r²SCAN+rVV10 run on wurtzite GaN with Sc on 50% of the cation sites, (0001) film at +3% biaxial strain, one quasi-random Ga24Sc24N48 cell (remark: not checked against measurements) finished: static relative permittivity εr normal to c at constant strain = 11.95, static dielectric tensor component ε33 at fixed strain = 22.72
HSE06 on r²SCAN+rVV10 geometries run on monoclinic (P21/c) Hf0.5Zr0.5O2 with Ga on 6.25% of the cation sites and compensating vacancies on 1.56% of the O sites, clamped to the polar phase's (001) plane at -3% biaxial strain, in its own lowest orientation, one quasi-random Hf15Zr15Ga2O63 cell (remark: not checked against measurements) finished: calculated band-gap energy (counting any defect levels) = 5.30 eV
PBE0-D3(BJ)//ωB97X-D3(BJ) run on reaction CH₃F(g) → CH₂F(g) + H(g) (remark: not checked against measurements) finished: bond dissociation energy at 0 K = 4.12 eV
r²SCAN+rVV10 run on 4H-SiC(000-1) with all other surface sites terminated by H, reaction H(g) + SiH2Cl* → SiH2* + HCl(g) (abstraction by a radical) at a surface C atom, hydrogen attached to an adjacent carbon atom, in-plane cell area 0.98 nm² (remark: its k-points omit Γ, so the gap may be too wide) finished: calculated band gap of the thin slab before the reaction step (surface states included) = 3.23 eV, calculated band gap Eg of the thin slab with surface states at the transition-state geometry = 2.01 eV, calculated thin-slab band gap including surface states after the reaction and removal of any gaseous product = 2.05 eV
rev-vdW-DF2 run on the reaction SiI3CH2CHCH2* → SiI2CH2CHCH2* + I* on Si-terminated MnP-type RhSi(011) (axes b < a < c) finished: Si-I bond length in the transition state (breaking bond) = 3.22 Å, ν_imag of the transition state (magnitude, slab frozen) = 11 cm-1, net Bader charge of the adsorbate at the transition state = -1.00 e, ZPE(TS) − ZPE(reactant state) = -0.04 eV
rev-vdW-DF2 on r²SCAN+rVV10 geometries run on one Zr atom on a perfect hexagonal SiO₂ bilayer sheet without a substrate (remark: the same calculation in r2SCAN+rVV10 missed its lab check) finished: depth of the deepest binding site below the free-atom energy (positive if bound) = 2.30 eV, energy at the penetration transition state, referenced to the free atom = 0.39 eV
B2GP-PLYP-D3(BJ)//ωB97X-D3(BJ) run on gaseous Fe(CO)3(CNMe), name: tricarbonyl(methyl isocyanide)iron (remark: not checked against measurements; spin-contaminated) finished: vertical detachment energy of the anion = 1.97 eV
ωB97X-D3(BJ) run on the gas-phase protolysis IrCl3 + CH3OH → Ir(CH3O)Cl2 + HCl finished: Ir–Cl bond distance (reacting bond, first reactant) = 2.18 Å, Mayer bond order of the reacting Ir-Cl bond in the first reactant = 1.14, Ir partial charge in the first reactant (Hirshfeld scheme) = 0.28 e, separation between the H and O atoms of the second reactant's reacting bond = 0.96 Å, MBO of the reacting H–O bond in reactant 2 = 0.98
DD-r²SCAN run on gallium mononitride, Sr substituting for Ga (SrGa), lowest-energy configuration for each charge state (remark: not checked against measurements) finished: relaxation volume ΔV_rel of the 0 charge state = 15.4 Å3, dE_f/dε for biaxial strain in the (001) plane, tension positive, q = 0 = -337 meV/%, strain derivative of the defect formation energy for uniaxial stress along [100] (tensile strain positive), charge state 0, minimum over defect orientations = -119 meV/%, strain derivative of the defect formation energy for uniaxial stress along [100] (tensile strain positive), charge state 0, maximum over defect orientations = -102 meV/%
HSE06 + transition-state theory with a kT/h prefactor run on regular Ga-O bond near the interface of amorphous SiO2 on β-Ga2O3(-201), 0.0 Å into the β-Ga2O3 from interface 1, total charge 0, reaction: Ga-O + H2 → Ga-H + H-O (remark: one path at one site in one model; the bonds that change differ from those named; not checked against measurements) finished: log10 kr (s⁻¹, ZPE-corrected, T = 125 °C) = 0.7, log10 kr (s⁻¹, ZPE-corrected, T = 400 °C) = 5.9
transition-state theory on rev-vdW-DF2//r²SCAN+rVV10 run on bare (111) face of iridium, reaction SiMe3(NMe2) → SiMe3* + NMe2* (SiMe3(NMe2) = (dimethylamino)trimethylsilane), 10 Pa gas pressure, 1.02 nm² cell (remark: this method missed its lab check on sticking probabilities; a structure isn't fully relaxed; the product can fall back, so it assumes a further step that takes 1 s; with estimated vibrations) finished: log10(net TOF / s⁻¹) at 150 °C, without competing reactions = -2.6, log10(net TOF / s⁻¹) at 250 °C, without competing reactions = -3.0, log10(net TOF / s⁻¹) at 350 °C, without competing reactions = -4.8, log10(net TOF / s⁻¹) at 450 °C, without competing reactions = -6.4
LAK with a full core hole on r²SCAN geometries run on InGaZnO₄ (amorphous, low density, 4.75 g/cm³), O atom (neighbours Ga at 1.83 Å (which has 4 O), In at 2.14 Å (6 O), In at 2.14 Å (5 O)), sample 2, generated by quenching, no defect introduced, smeared by 1 eV, energy axis anchored to the peak position measured for ZnO (remark: such values missed their lab check; a learned potential made the glass) finished: photon energy at which the O K-edge absorption cross section first reaches 0.25 Mb = 531.43 eV, centroid energy of the O K-edge absorption spectrum between 528 and 548 eV = 538.55 eV, E_peak (O K-edge XAS, peak 1 of 3) = 533.3 eV, energy position of oxygen K-edge XANES peak 2 of 3 = 539.2 eV, O K-edge XANES peak position (peak 3 of 3) = 542.8 eV
hybrid DFT (HSE06) run on F interstitial in an amorphous In-Zn mixed oxide (In:Zn = 1:3 by moles of metal), fluoride site in the -1 state, F–cation distances 2.02 Å (Zn) and 2.19 Å (In), EF at the CB edge, ref. ½F₂ (remark: a learned potential made the glass; not checked against measurements; one site in one model) finished: ΔEf (charge -1) = -2.82 eV
ωB97M-V//r²SCAN+rVV10 run on SiH2(NHtBu)2 adsorbed on hydroxylated α-Al2O3(0001), with 15.3 bridging OH per nm², intact molecule, surface coverage 0.73 nm^-2 (remark: not checked against measurements) finished: adsorption energy, defined as E(adsorbate/surface) − E(surface) − E(free adsorbate) = -1.06 eV
ωB97M-V//PBE0-D3(BJ) run on the gas-phase reaction [GaH2(OH)]2 → 2 GaH2(OH) (remark: not checked against measurements) finished: dissociation enthalpy at 298 K = 177.4 kJ mol⁻¹, ΔG (298 K, 1 bar) = 123 kJ mol⁻¹, ΔG (500 K, 1 bar) = 86 kJ mol⁻¹, ΔG (700 K, 1 bar) = 50 kJ mol⁻¹
PBE0-D3(BJ)//ωB97X-D3(BJ) run on gas-phase dissociative electron attachment e⁻ + ZnMe(SiCl3) → Zn(SiCl3)⁻ + CH3 (remark: not checked against measurements) finished: thermodynamic threshold energy at 0 K = 0.60 eV
RPBE//r²SCAN+rVV10 run on clean Sc₂O₃(111) slab with the bixbyite structure, reaction Sc* + SiCl4(g) → [1 Si in Sc's place, with 1 Cl adsorbed]* + ScCl3(g) at a top Sc atom (originally bonded to 5 O), surface area of 1.67 nm² per cell (remark: not checked against measurements) finished: calculated reaction energy of the conversion reaction = -0.86 eV
r²SCAN+rVV10 run on 4-atom Mo cluster on bare W-terminated WC(0001), most stable three-dimensional or standing geometry finished: shortest Mo-Mo internuclear distance in the cluster = 2.34 Å, minimum distance to surface W atoms = 2.61 Å, cluster net charge from Bader analysis = 0.02 e, Hirshfeld-partitioned net spin moment on the supported cluster = 1.7 μ_B, adhesion energy of the cluster to the support, without cluster relaxation energy (positive = attractive) = 12.98 eV
r²SCAN+rVV10 run on free-standing ZrO₂ slab (parent phase: polar orthorhombic Pca21, orientation: (010), cation layers: 6), top and bottom surfaces each with 1 adsorbed HF per 27 Å² cell, polar direction c (remark: not checked against measurements; sensitive to the arrangement of H; the k-mesh can miss a band edge) finished: IP (average of both sides) = 8.16 eV, χ (mean of both faces) = 3.75 eV, calculated band-gap energy (counting any surface states) = 4.41 eV
r²SCAN+rVV10 run on B3 (zinc blende) Ga₀.₇₅Sc₀.₂₅N with compensating vacancy fractions of 4.17% on the cation site and 4.17% on the N site, no applied stress, one SQS realization with cell contents Ga₃₄Sc₁₂N₄₆ finished: average Bader charge of Sc = 1.88 e, average Bader charge of Ga = 1.61 e, average Bader charge of N = -1.68 e
DFT (r2SCAN) run on monoclinic hafnium(IV) oxide (P2₁/c), Ti–O complex (Ti_Hf–Oᵢ), charge +2, C1 symmetry, local vibrational mode: the only one (remark: its lab check passed, but had no case like this; may lie within the host's longitudinal optical band) finished: harmonic vibrational frequency = 852 cm-1, ¹⁸O-labelled mode wavenumber in the harmonic approximation (label replacing the ¹⁶O of the defect) = 829 cm-1
r²SCAN+rVV10 run on β-Si3N4(0001) with 6.0 NH2 and 6.0 NH per nm², etch step (*N)2(*NH)Si(OCH3) + HF(g) → (*N)2(*NH)SiF + CH3OH(g) (HF replacing OCH3), 1.50 nm² cell finished: top of the slab's occupied states relative to vacuum at the end of the step, with any evolved gas removed = -4.42 eV, lowest unoccupied orbital energy ε_LUMO of the slab relative to E_vac (post-step, any volatile product removed) = -0.57 eV, Δμ⊥ per cell (outward positive, post-step minus pre-step surface, any gas product gone) = -0.11 e Å
ωB97M-V/SMD//B3LYP-D4 run on aqueous cleavage of the Si-O bond of Si(OH)2-O in the ring Si(OH)2O(Si(OH)2O)3 (a cluster model of SiO2) by HF2⁻, 1 M etchant, 3 more waters treated explicitly, associative channel (remark: this method missed its lab check) finished: electronic energy change on forming the reactant complex from the isolated reactants = -99.7 kJ mol⁻¹, electronic energy of the first saddle point (Si–F bond making with H transfer) relative to the separated-reactant asymptote = -59.7 kJ mol⁻¹, relative electronic energy of the first intermediate (adduct, separated reactants = 0) = -89.9 kJ mol⁻¹, Eel(TS2, H transfer) − Eel(separated reactants) = -69.0 kJ mol⁻¹, E_elec rel. to isolated reactants (2nd intermediate, adduct) = -72.6 kJ mol⁻¹, ΔE(TS3, H transfer) relative to isolated reactants = -64.5 kJ mol⁻¹
rev-vdW-DF2 run on reaction Ir(Me-amd)* → Ir(CH3NC(CH2)NCH3)* + H* on Si-terminated IrSi(011) (axes b < a < c), Me-amd: N,N'-dimethylacetamidinate finished: C-H bond length in the transition state (breaking bond) = 1.78 Å, ν_imag of the transition state (magnitude, slab frozen) = 595 cm-1, net Bader charge of the adsorbate at the transition state = -1.69 e, ZPE(TS) − ZPE(reactant state) = -0.19 eV
ωB97M-V//ωB97X-D3(BJ) run on the gas-phase dissociative electron attachment e⁻ + AsOF3 → AsOF2⁻ + F (remark: not checked against measurements) finished: thermodynamic threshold energy at 0 K = 0.16 eV
r²SCAN+rVV10 run on a 6-atom Au cluster on bare Ge(100), with buckled dimers (p(2×2)), lowest flat-lying form finished: shortest Au-Au internuclear distance in the cluster = 2.68 Å, minimum distance to surface Ge atoms = 2.42 Å, cluster net charge from Bader analysis = -1.22 e, Hirshfeld-partitioned net spin moment on the supported cluster = 0.0 μ_B, adhesion energy of the cluster to the support, without cluster relaxation energy (positive = attractive) = 9.83 eV
B3LYP-D4/C-PCM with no outer waters run on [Ru(HO₂)₂(OH)₂(H₂O)₂]⁰(aq), octahedral, triplet, ligand bound by 2 O, protonated at O ×2; ligand, in any protonation state: peroxide finished: O–H bond length of the H with the most positive partial charge = 0.973 Å, zero-point vibrational energy (ZPVE) = 293.1 kJ mol⁻¹, number of atoms coordinated to Ru = 6
RPBE//rev-vdW-DF2 run on CH3NCNCH3 adsorbed on Si-terminated CoSi2(111) precovered with 5.4 Cl per nm², 1.12 nm² cell (remark: the same calculation in rev-vdW-DF2 missed its lab check on clean surfaces; the surface itself rearranges; the layer has a lower arrangement that the search missed) finished: energy of adsorption (negative = exothermic) = -2.02 eV, adsorption energy difference from the bare surface (positive if weaker) = -0.72 eV
transition-state theory on r²SCAN+rVV10 run on pristine C54-TiSi₂(001), reaction Hf(NMe2)4 → C8H23HfN4* + H* (by C-H scission; Hf(NMe2)4 = tetrakis(dimethylamido)hafnium) at a full inhibitor layer of butanethiol (bound by BuSH → C4H9S* + H*; 5.1 per nm²), less one molecule per cell,, 10 Pa gas pressure, 1.57 nm² cell (remark: not checked against measurements; a product has no bond to the surface, and might desorb; an unconfirmed saddle; assumes that the H is carried off; the slab has a lower form; with estimated vibrations) finished: log10(net TOF / s⁻¹) at 150 °C, without competing reactions = -25.2, log10(net TOF / s⁻¹) at 250 °C, without competing reactions = -21.8, log10(net TOF / s⁻¹) at 350 °C, without competing reactions = -19.4
DFT (LDA) run on polar o-ZrO₂ with 6.25% of the cations replaced by Al and 1.56% of the O sites left vacant as compensation, coherently strained (001) film, +2% biaxial, disorder represented by one Zr₃₀Al₂O₆₃ quasirandom cell, single ferroelectric domain, 1-axis long, 3-axis parallel to the fluorite-referenced polarization (remark: not checked against measurements) finished: elastic constant C11 = 268 GPa, elastic constant C22 = 358 GPa, elastic constant C33 = 358 GPa, elastic constant C23 = 124 GPa, elastic constant C13 = 98 GPa, elastic constant C12 = 91 GPa
DFT (r2SCAN) run on a-GaZnO (Ga:Zn = 1:2), 11 non-hydroxyl O atoms (those within 4 Å of the defect) at interstitial H (charge +1; as a hydroxyl; nearest metals Zn at 2.3 Å, Ga at 2.4 Å, Ga at 2.8 Å, Zn at 3.0 Å and Zn at 3.1 Å) (remark: not checked against measurements; a learned potential made the glass; includes a lasting rearrangement of the glass; without the cell's charged background, about 0.2 eV higher per unit of positive charge) finished: average initial-state O 1s core-level binding energy shift relative to the same atoms in the defect-free structure = 0.07 eV
DFT (LDA) run on HfO₂ with the monoclinic P21/c structure, In acceptors on 6.25% of the cation sublattice, O-site vacancies (1.56%) providing charge compensation, film constrained in plane to the (001) net of the polar phase, biaxially strained by -2%, own lowest-energy orientation, alloy modeled by one Hf₃₀In₂O₆₃ SQS (remark: not checked against measurements) finished: shortest pseudocubic lattice parameter = 4.888 Å, median of the three pseudocubic lattice parameters = 5.080 Å, longest pseudocubic axis = 5.310 Å